When TaIr (Pmma) (crystal structure from r²SCAN, cell edges b, c, a in order of increasing length) is calculated with HSE06, the vF (Fermi-surface average) is 6.06 ×10⁵ m/s.
We ran transition-state theory on rev-vdW-DF2//r2SCAN+rVV10 on the reaction SiHCl3(g) → SiHCl2* + Cl* (dissociative adsorption) at the two atoms of one dimer (bare Si and bare Si) on otherwise Cl-covered Si(001)-2×1 (2.36 nm² cell) (remark: r2SCAN+rVV10 missed its lab check on barriers) and found that its log10(k/s⁻¹) from the adsorbed state at 800 °C is 10.7 and its log10(k/s⁻¹) from the adsorbed state at 1000 °C is 10.9.
When an In atom (with a share of the trapped electrons; neighbours O at 2.12, 2.12, 2.17 and 2.31 Å; nearest metal Ga at 2.56 Å; 1.72 Å from the defect) at an O vacancy (charge 0; the missing O was bonded to 1 In, 2 Ga and 1 Zn; nearest metals Ga at 1.6 Å, In at 1.7 Å, Ga at 2.1 Å, Zn at 2.5 Å and Zn at 3.6 Å) in amorphous In-Ga-Zn oxide (In:Ga:Zn = 1:2:1) is calculated with HSE06 on r2SCAN geometries (remark: such values missed their lab check, which had only other elements; a learned potential made the glass), the ¹¹⁵In quadrupole coupling C_Q (eQV_zz/h) is -232 MHz and the asymmetry parameter η of the electric field gradient tensor is 0.80.
We ran PBE0-D3(BJ)/SMD//B3LYP-D4 on F⁻-promoted hydrolytic cleavage of the Si–N bond of SiF₃-N(SiH₃)₂ (a cluster representing silicon nitride) in water (3 additional H2O treated explicitly, etchant at 1 mol dm⁻³, associative route as a second alternative to the lowest found) (remark: this method missed its lab check; rough, as a constrained structure stands in for a saddle; ωB97M-V's Si-N barriers are far below those from measured etch rates) and found that its activation free energy at 25 °C (largest rise from the reactants or any earlier minimum) is 67.2 kJ/mol.
When the aqueous cleavage of the Si-O bond of Si(CH3)3-OSi(OH)3 (a cluster model of a silylated oxide or low-k film) by NH3 (3 further explicit waters, etchant at 1 mol/L, direct path with no adduct) is calculated with ωB97M-V/SMD//B3LYP-D4 (remark: this method missed its lab check), the ΔG of the reactant complex vs. separated reactants (25 °C) is 28.1 kJ/mol, the free energy of activation (ΔG‡) measured from the separate reactants for replacing the Si-O bond with Si-N at 25 °C is 108.9 kJ/mol and the ΔG of the product complex vs. separated reactants (25 °C) is 81.0 kJ/mol.
We ran r2SCAN with HSE06 band edges on a substitutional arsenic impurity at the oxygen site in polar orthorhombic ZrO₂ (4a Wyckoff site, 3 Zr + 1 O neighbours at a mean 2.23 Å, growth conditions most favourable to the defect, Δμ_As = -0.21 eV, Δμ_O = -4.37 eV) (remark: not checked against measurements) and found that its charge-state +3 formation energy (EF at the VB maximum) is -3.41 eV, its charge-state +2 formation energy (EF at the VB maximum) is -0.69 eV, its charge-state +1 formation energy (EF at the VB maximum) is 1.78 eV, its charge-state 0 formation energy (EF at the VB maximum) is 4.92 eV, its charge-state -1 formation energy (EF at the VB maximum) is 8.15 eV and its defect formation energy at mid-gap is 4.53 eV.
We ran rev-vdW-DF2 on r2SCAN+rVV10 geometries on the reaction Si-CH3 + CH3OH → Si-OCH3 + CH4 of one molecule with one Si-CH3 bond in OSG network (SiCOH) of composition Si₂₇C₁₈O₄₅H₅₄ with 1.5 silicon atoms per CH3 group (at a typical Si–C linkage of 1.83 Å, target Si bonded to 3 O and 1 C, leaving C to 3 H and 1 Si, with Si–C–X angles of 108°, 111° and 113°) (remark: the same calculation in r2SCAN+rVV10 missed its lab check on reaction energies; the glass is a bond-switching model) and found that its reaction energy ΔE (from the isolated molecule and bare glass, byproduct released as gas, negative if favorable) is -1.17 eV.
We ran r2SCAN+rVV10 on a ferroelectric Pca2_1 HfO₂(111) film sandwiched between W-terminated WN(0001) electrodes under short-circuit conditions (6-cation-layer monodomain film, abrupt interfaces, NiAs-type WN electrodes strained to match, cubic fluorite as the polarization reference) (remark: this method missed its lab check; the electrode is strained by up to 5.0%; includes any change in the interface's bonding) and found that its electron barrier change ΔΦn upon polarization switching (away from the electrode minus toward it) is -0.72 eV, its electron barrier for polarization away from the electrode minus that for polarization toward it, with the difference scaled to a thick film is -0.56 eV and its effective screening length of the metal–ferroelectric interface is -0.078 angstrom.